GGA-PBE predicts that SiGeTeS3 in P2 (2 + 2 superlattice) has an average distance d_avg from Si to the 3 nearest atoms of 2.157 Å and an average distance d_avg from Ge to the 3 nearest atoms of 2.271 Å.